DFT results

At the r2SCAN molecular dynamics level, the recoil ejection of H from the surface of β-Si3N4(0001) with OH and NH coverages of 6.0 and 6.0 nm⁻² (H atom 0.07 Å below the topmost atom, with 1 H-O bond to the surface, 7.51 eV recoil along the outward surface normal, 1.50 nm² cell, 0 K, single trajectory) shows an elevation of H relative to its starting height at an elapsed time of 1.43 fs of 0.54 Å, an elevation of H relative to its starting height at an elapsed time of 2.99 fs of 1.07 Å, an elevation of H relative to its starting height at an elapsed time of 4.86 fs of 1.55 Å, an elevation of H relative to its starting height at an elapsed time of 8.01 fs of 2.04 Å and an elevation of H relative to its starting height at an elapsed time of 12.76 fs of 2.53 Å.